Ru$_2$ZnSn [Fm$\bar{3}$m, cubic] by r²SCAN -> 4d-projected local density of states at the Fermi level per eV per ruthenium atom 1.50, 3d-projected local density of states at the Fermi level per eV per zinc atom 0.041, 5s-projected local density of states at the Fermi level per eV per tin atom 0.023, 5p-projected local density of states at the Fermi level per eV per tin atom 0.16
Nb$_2$Cr$_3$Mn [P6$_3$/mmc, hexagonal] by r²SCAN -> 4d-projected local density of states at the Fermi level per eV per niobium atom 0.62, 3d-projected local density of states at the Fermi level per eV per chromium atom 0.77, 3d-projected local density of states at the Fermi level per eV per manganese atom 0.79
ZrNiPdAl [P6$_3$mc, hexagonal] by r²SCAN -> 4d-projected local density of states at the Fermi level per eV per zirconium atom 1.02, 3d-projected local density of states at the Fermi level per eV per nickel atom 0.37, 4d-projected local density of states at the Fermi level per eV per palladium atom 0.19, 3p-projected local density of states at the Fermi level per eV per aluminum atom 0.81
SrHf2S4 [Cmcm] by r²SCAN -> 4d-projected local density of states at the Fermi level per eV per strontium atom 0.046, 5d-projected local density of states at the Fermi level per eV per hafnium atom 0.76, 3p-projected local density of states at the Fermi level per eV per sulfur atom 0.061